Calculated properties

When tetragonal Ti2V2Ru intermetallic (space group I4/mmm) is calculated with OFR2, the net magnetic moment is 0.00 μB per atom.
We ran r²SCAN+rVV10 on Cs2HfO3 (space group Cmcm) and found that its theoretical band gap is 4.54 eV.